Calculated properties

Crystal	Space group	Case	Theory	Remark	Result	lab value
MgAl2O4 spinel	Fd-3m	Fe on Mg's site	r2SCAN meta-GGA	-	local moment on the Fe atom (charge 0, in its PAW sphere) 3.57 μB; local moment on the Fe atom (charge -1, in its PAW sphere) 2.68 μB	-
amorphous In2O3	-	O atom (bonded to 4 In; 3.69 Å from the defect) at interstitial H (charge -1; as H on metal; nearest metals In at 1.8 Å, In at 2.0 Å, In at 2.2 Å, In at 3.0 Å and In at 3.4 Å)	r2SCAN meta-GGA	not checked against measurements; a learned potential made the glass; usually not the lowest form at this charge; includes a lasting rearrangement of the glass; without the cell's charged background, about 0.2 eV higher per unit of positive charge; with the core hole its sign may differ	initial-state O 1s binding-energy shift (relative to its element's mean in the defect-free film) 0.11 eV; initial-state O 1s binding-energy shift (relative to the same atom without the defect) -0.02 eV	-
amorphous mixed oxide of indium, gallium and zinc in the atomic proportions 1:3:2	-	Ga atom (neighbours O at 1.85, 1.88 and 1.89 Å; nearest metal Ga at 2.87 Å; 1.87 Å from the defect) with the most spin in its sphere at an O vacancy holding one H (charge 0; as H on metal; the missing O was bonded to 3 Ga; nearest metals Ga at 1.9 Å, Ga at 1.9 Å, Ga at 2.0 Å, Ga at 3.3 Å and Ga at 3.3 Å)	r2SCAN meta-GGA	a learned potential made the glass; it may ionize in a larger cell; this form is never the stable one in HSE06	net s spin on the atom (in its PAW sphere) 0.180 electrons; net p spin on the atom (in its PAW sphere) 0.126 electrons; net d spin on the atom (in its PAW sphere) 0.000 electrons	-
aqueous oxidation of the Si-Si bond of SiH(GeH3)(SiH3)-SiH3 (a cluster model of SiGe) by peracetic acid	-	microsolvated by 3 additional waters, 1 mol/L etchant, concerted oxidation	PBE0-D3(BJ)/SMD//B3LYP-D4	this method missed its lab check	Gibbs energy barrier at 25 °C (largest rise from the reactants or any minimum reached first) 100.7 kJ/mol; log10 of the Eyring rate per bond in s⁻¹ (25 °C, 1 mol/L of etchant) -4.8	-
gaseous PtS	-	name: platinum monosulfide	ωB97X-D3(BJ)	-	Hirshfeld charge on the Pt atom 0.08 e; Hirshfeld charge on the S atom -0.08 e; Hirshfeld spin population on the Pt atom 0.86; Hirshfeld spin population on the S atom 1.14	-
NbSi2(10-11) slab	P6422	outer planes as cut: Si/NbSi/Nb/NbSi at depths of 0.0/0.5/1.1/1.7 Å	r²SCAN+rVV10//rev-vdW-DF2	not checked against measurements	work function 4.57 eV	NbSi2 (P6222): work function 4.19 eV (298 K)
TiO2 (amorphous)	-	one Ne atom, at one cell's limiting aperture, a ring window of 5 Ti and 5 O atoms, centered 1.34 Å from the closest atom of the undeformed glass, nearest contact Ne–O 2.27 Å	transition-state theory on r²SCAN+rVV10	not checked against measurements; a learned potential made the glass; bonds of the glass change; the top is approximate, as no saddle converged; uncertain by an order of magnitude or more; a real film may be far more permeable	log10 of the permeability in mol/(m s Pa) (that cell's, dilute gas, 25 °C) -46.9; log10 of the permeability in mol/(m s Pa) (that cell's, dilute gas, 200 °C) -34.6; log10 of the permeability in mol/(m s Pa) (that cell's, dilute gas, 400 °C) -28.4	-
dissociation of gaseous HfCl2Br⁺ into HfClBr and Cl⁺	-	-	ωB97M-V//ωB97X-D3(BJ)	not checked against measurements; spin-contaminated	dissociation energy at 0 K 10.31 eV	-
amorphous SiO_x (x = 1.75) in a supercell of composition Si40O70	-	reaction Si-O + NH3 → Si-NH2 + H-O of one molecule with one Si-O bond, single representative bond, d(Si–O) = 1.63 Å, ∠Si–O–Si = 147°, attacked Si bonded to 3 O + 1 Si, leaving O to 2 Si	r²SCAN+rVV10	barely checked against measurements; the glass is a bond-switching model; other bonds change too; probably about 0.2 eV too low, to judge by coupled cluster on molecules; includes the molecule's move from another atom, where it may react more easily; the attacked bond doesn't fully break	activation barrier (from the molecule's lowest state beside the bond) 2.01 eV	-
the gas-phase reaction [Cu(NMe2)]2 → 2 Cu(NMe2)	-	-	a collision-limit estimate on ωB97M-V//PBE0-D3(BJ)	not checked against measurements	log10 of an upper bound on the high-pressure rate constant in s⁻¹ (200 °C) -7.4; log10 of an upper bound on the high-pressure rate constant in s⁻¹ (300 °C) -2.7; log10 of an upper bound on the high-pressure rate constant in s⁻¹ (400 °C) 0.6	-
amorphous mixed oxide of indium, gallium and zinc in the atomic proportions 3:2:1	-	O atom (bonded to 3 In and 1 Ga; 2.40 Å from the defect) at interstitial H (charge -1; as H on metal; nearest metals Ga at 1.8 Å, In at 2.0 Å, Zn at 2.4 Å, In at 2.5 Å and Ga at 2.8 Å)	r2SCAN meta-GGA	not checked against measurements; a learned potential made the glass; usually not the lowest form at this charge; includes a lasting rearrangement of the glass; without the cell's charged background, about 0.2 eV higher per unit of positive charge; with the core hole its sign may differ	initial-state O 1s binding-energy shift (relative to its element's mean in the defect-free film) 0.28 eV; initial-state O 1s binding-energy shift (relative to the same atom without the defect) -0.38 eV	-
gaseous Se(vinyl)Cl	-	-	PBE0-D3(BJ)	-	Se-C distance (centre to ligand) 1.883 Å; Se-Cl distance (centre to ligand) 2.151 Å; intrinsic atomic orbital charge on the central Se 0.34 e; Bader charge on the central Se 0.49 e	-
gaseous AlH3	-	name: aluminium trihydride	ωB97X-D3(BJ)	-	Al-H distance (center to ligand) 1.583 Å; H-Al-H angle 120 degrees	-
Ru(0001), with a quarter layer of O in hcp hollows (2×2)	-	C atom (in C14H17Ru; bonded to 3 H and C) of the adsorbed product of the step Ru(EtCp)2 → C14H17Ru* + H* (Ru(EtCp)2 dissociates at a C-H bond of an ethyl's CH3), coverage 0.99 per nm²	PBEsol ΔSCF on r²SCAN+rVV10 geometries	not checked against measurements; the product may have lower forms	core-level C 1s binding-energy shift (relative to C bonded to 3 H and C in gaseous Ru(EtCp)2, after adding the adsorbate-free surface's work function) -0.68 eV	-
atomic O adsorbed on β-Si3N4(0001) with 6.0 F and 6.0 NH per nm²	-	surface coverage 0.67 /nm²	r²SCAN+rVV10	a bond of the surface opens	shortest bond from adsorbate O to surface Si 1.64 Å; shortest bond from adsorbate O to surface N 1.44 Å	-
a-InGaZnO4	-	O atom (bonded to 1 In, 1 Ga and 1 Zn at 1.82 to 2.05 Å), melt-quench model no. 5, without defects	HSE06 on r²SCAN geometries	such values missed their lab check; a learned potential made the glass	quadrupole coupling C_Q of ¹⁷O 4.85 MHz	-
P at the coincidence interface of Ir(111) with N-terminated TiN(111)	-	one solute atom per 1.02 nm², matched at 16:13 surface cells, rotated by 13.9°, TiN strained by 0.8% and 0.8%	r2SCAN meta-GGA	this method missed its lab check; an idealized interface, with no sites tried inside the TiN	Rice-Wang change in the work of separation per solute atom (negative if embrittling) (solute on the TiN fracture surface) -0.04 eV; change in the work of separation per area (solute on the TiN fracture surface) -0.01 J/m²	-
a free-standing (-111) film of 6 cation layers cut from monoclinic (P21/c) HfO2	-	bare, doped with 2 La for Hf and 1 O vacancy per 44 Å² cell, dopants in the outermost cation layer	r²SCAN+rVV10	not checked against measurements	mean effective coordination number of La 5.4; mean bond length of La 2.359 Å; mean Bader charge of La 2.13 e; shortest distance from La to La 3.62 Å; shortest distance from La to O vacancy 1.96 Å; mean change in the bond vectors far from the dopants 0.01 Å	-
amorphous mixed oxide of indium, gallium and zinc in the atomic proportions 1:1:4	-	Zn atom (bonded to 5 O; 3.52 Å from the defect) at an O vacancy holding one H (charge +1; as H on metal; the missing O was bonded to 1 In, 1 Ga and 1 Zn; nearest metals In at 1.8 Å, Zn at 2.5 Å, Ga at 2.6 Å, In at 3.2 Å and Zn at 3.4 Å)	r2SCAN meta-GGA	not checked against measurements; a learned potential made the glass; without the cell's charged background, about 0.2 eV higher per unit of positive charge; with the core hole its sign may differ	initial-state Zn 1s binding-energy shift (relative to its element's mean in the defect-free film) -0.02 eV; initial-state Zn 1s binding-energy shift (relative to the same atom without the defect) 0.07 eV	-
Si(110) surface with all other sites capped by H	-	band of the rock of SiH2 bonded to Cl and Ge (one mode per cell) at the reacting site before the step SiH2Cl* → SiH* + HCl(g) (at two bonded surface atoms (Ge-SiH2Cl and Ge-H)), simulation cell of 1.3 nm²	r²SCAN+rVV10	-	harmonic wavenumber 490 cm-1; harmonic wavenumber with D in place of H 371 cm-1	-
loss of one Cl atom from adsorbed AlHCl to the Al/Ir-terminated IrAl(110) surface, leaving AlH* and Cl*	-	-	RPBE//rev-vdW-DF2	a bond is so stretched that an adsorbate may be little more than its pieces	activation barrier from the adsorbed reactant 1.32 eV	-
wurtzite ZnO	P63mc	Ga_Zn–V_Zn complex, net charge -1 e	r2SCAN meta-GGA	-	Bader charge of Zn (one atom 4.0 Å from the defect's centre) 1.27 e; Bader charge of Zn (mean over 2 atoms 4.2 Å from the defect's centre) 1.27 e; Bader charge of Zn (mean over 2 atoms 4.6 Å from the defect's centre) 1.28 e	-
Cu	Fm-3m	interstitial H paired with Si substituting for Cu, 108 atoms in the defect-free supercell	RPBE on rescaled r²SCAN geometries	not checked against measurements	binding energy (of the most stable configuration found, positive if they attract) 0.001 eV	-
H adsorbed on clean Rh(111), coverage 12.1 nm⁻²	-	cell area 0.75 nm²	r²SCAN+rVV10	its electronic state is in doubt; r2SCAN+rVV10's magnetism here may be an artefact; this method missed its lab check on level shifts	work function 5.32 eV; change in work function from the unmodified surface 0.08 eV	-
adsorbed atomic Ti on Al-terminated Al3Ti(101) (D0_22 structure)	-	unreconstructed, termination with the lowest surface energy	RPBE	the same calculation in r2SCAN missed its lab check on pure metals' adatoms; its lowest form is Ti on Al's site plus Al adatom; a lower path may exist; uses lower magnetic states in which it wasn't relaxed	migration barrier (across [010]) 1.57 eV; activation energy of diffusion, formation plus migration (across [010], stoichiometric crystal at 300 °C) 2.88 eV; saddle-point energy relative to the unreconstructed defect (across [010]) 1.13 eV	-
InP	F-43m	tensile loading in the [210] direction, uniaxial stress state	HSE06 on r²SCAN geometries	the same calculation in r2SCAN missed its lab check; a rough estimate, from a coarse k-mesh	ideal tensile strength (estimated at r2SCAN's peak strain) 14.7 GPa	-
thermal ALD cycle Ir(CH2CHCH2)3 / purge / H2O2 / purge for Ir on Ir(111)	-	doses: 10 Pa for 2 s then 100 Pa for 10 s, with 5 s purges	a mean-field microkinetic model on rev-vdW-DF2 (worse than guessing on published processes)	this model missed its lab check; the precursor already loosens a ligand as it lands; the model has no sink for the precursor's carbon, so any that stays limits growth; etching; that may be false, as this functional puts deposition too far uphill; the outcome rests on a by-product's vapour pressure, which is very unsure; etching may be this functional's error	net Ir growth per cycle (400 °C) -4.8 atoms/nm²	-
the reaction H2O* + Br* → HBr* + OH* on Mo(110) precovered with 6.2 Br per nm²	-	1.12 nm² cell	RPBE//rev-vdW-DF2	the barrier may be too high, as the path starts above the reactants' lowest state; the saddle is mainly another motion than the bond's breaking	activation barrier from the separately adsorbed reactants 1.66 eV; reverse activation barrier from the separately adsorbed products 0.53 eV; energy of the transition state less that on the clean surface, both relative to the gas 0.80 eV	-
an adlayer of CN on Ni(111)	-	0.85 nm² cell	rev-vdW-DF2	not checked against measurements; the surface itself rearranges; at best metastable in rev-vdW-DF2	mean formation energy per adsorbate (10.6 per nm², against CH4(g), NH3(g) and H2(g)) 2.88 eV	-
reaction Al(C2H5)3* + RhF6* → Al(C2H5)3F* + RhF5* on the Al/Rh-terminated RhAl(110) surface	-	-	harmonic transition-state theory on RPBE//rev-vdW-DF2	a bond is so stretched that an adsorbate may be little more than its pieces; the saddle is mainly another motion than the bond's breaking; further bonds break past the saddle	log10 of the backward rate constant in s⁻¹ (300 °C, per site at unit coverages) -16.1	-
wz-ZnO with a cation-site Mg concentration of 16.7%	-	(0001) thin film under 0% biaxial strain, one quasirandom Zn40Mg8O48 supercell, monodomain state	r²SCAN+rVV10	this method missed its lab check	piezoelectric constant d33,f of a clamped film (along its normal) 6.53 pm/V	-
metathesis reaction TaI5 + Si2H6 → TaHI4 + SiH3SiH2I in the gas phase	-	-	ωB97M-V//ωB97X-D3(BJ)	not checked against measurements	activation enthalpy at 298 K (from separated reactants, singlet path) 56.2 kJ/mol	-